DFT (r2SCAN) predicts that BaCu₂Ga₅ (Immm) has an elastic constant C44 of 37.4 GPa, an elastic constant C55 of 28.9 GPa and an elastic constant C66 of 55.7 GPa.